Simulation summary

Formula; Space group; Method; Remark; Result
YSc3P4; Pm-3m, No. 221; vdW-DF3-opt1; -; "shear modulus (VRH average) 65.62 GPa; Young's modulus (Voigt–Reuss–Hill average) 161.2 GPa; formation energy referenced to the Fm-3m phases of ScP and YP 42.16 meV/atom; Poisson's ratio (Voigt–Reuss–Hill average) 0.228; longitudinal wave velocity of the polycrystalline aggregate 7.066 km/s; transverse elastic wave velocity in the polycrystal 4.192 km/s"
Ca6SeS5; P-62m; PET-OMat-S+D3(BJ) (machine-learned potential); -; "shear modulus (VRH average) 37.81 GPa; Young's modulus (Voigt–Reuss–Hill average) 93.07 GPa; elastic stiffness constant C11 101.4 GPa; elastic stiffness constant C12 40.00 GPa; elastic stiffness constant C13 24.88 GPa; elastic stiffness constant C33 137.2 GPa"
Sc6GaN7; Immm, No. 71; GGA-PBEsol; -; "shear modulus (VRH average) 149.7 GPa; Young's modulus (Voigt–Reuss–Hill average) 363.8 GPa; Poisson's ratio (Voigt–Reuss–Hill average) 0.215; longitudinal wave velocity of the polycrystalline aggregate 9.319 km/s; transverse elastic wave velocity in the polycrystal 5.614 km/s"
GaAlAsSb; Pmm2, No. 25; PET-OMAD-S (machine-learned potential); -; "shear modulus (VRH average) 32.38 GPa; Young's modulus (Voigt–Reuss–Hill average) 81.39 GPa; Poisson's ratio (Voigt–Reuss–Hill average) 0.257; hardness (Vickers, empirical estimate) 4.889 GPa; longitudinal wave velocity of the polycrystalline aggregate 4.574 km/s; transverse elastic wave velocity in the polycrystal 2.616 km/s"
Ba4As9P3; P1; PET-MAD-S 1.6 (machine-learned potential); -; "shear modulus (VRH average) 16.82 GPa; Young's modulus (Voigt–Reuss–Hill average) 43.37 GPa; Γ-point frequency of the computational cell's topmost phonon branch 424.6 cm^-1; formation energy referenced to the P21/c phases of BaP3 and BaAs3 2.909 meV/atom; Poisson's ratio (Voigt–Reuss–Hill average) 0.289; longitudinal wave velocity of the polycrystalline aggregate 3.411 km/s"
Ni8LiCu3; P-3m1, No. 164; PET-OMat-S (machine-learned potential); -; "shear modulus (VRH average) 76.06 GPa; Young's modulus (Voigt–Reuss–Hill average) 198.1 GPa; elastic stiffness constant C11 305.4 GPa; elastic stiffness constant C12 112.0 GPa; elastic stiffness constant C13 90.53 GPa; elastic stiffness constant C33 304.2 GPa"
SrLi2Te2; I4/mmm, No. 139; GGA-PBEsol; -; "shear modulus (VRH average) 13.16 GPa; Young's modulus (Voigt–Reuss–Hill average) 34.95 GPa; elastic stiffness constant C11 73.77 GPa; elastic stiffness constant C12 9.56 GPa; elastic stiffness constant C13 17.28 GPa"
Hf2Zr3N4; P-3m1, No. 164; SevenNet-0 (machine-learned potential); doubtful: the cell is unstable against strain in DFT; "shear modulus (VRH average) 60.38 GPa; Young's modulus (Voigt–Reuss–Hill average) 163.1 GPa; elastic stiffness constant C11 299.1 GPa; elastic stiffness constant C12 151.8 GPa; elastic stiffness constant C13 130.9 GPa; elastic stiffness constant C33 230.1 GPa"